First-principles data

1. Pd5Cu3 in Cmmm, Ag substituting for Cu (next to 2 Cu and 10 Pd), 1 in 12: DFT (PBEsol) electronic density of states near the Fermi level (within about 0.4 eV) 0.927 states/eV per atom
2. Ti2Pd3 in Cmcm: DFT (r2SCAN) electronic density of states near the Fermi level (within about 0.4 eV) 0.788 states/eV per atom
3. PuH2 in Fm-3m, neutral Pu vacancy, 24-atom cell: hybrid DFT (HSE06) (remark: not the ground state) electronic density of states near the Fermi level (within about 0.4 eV) 0.109 states/eV per atom, spin polarization ratio near the Fermi energy -0.29 %, net spin magnetization integrated over the cell 38.93 Bohr magnetons, maximum spin magnetic moment on a single atom 4.489 Bohr magnetons
4. Cu3AsSe4 in I-42m, Sb substituting for Se, 1 in 16: optB88-vdW electronic density of states near the Fermi level (within about 0.4 eV) 0.403 states/eV per atom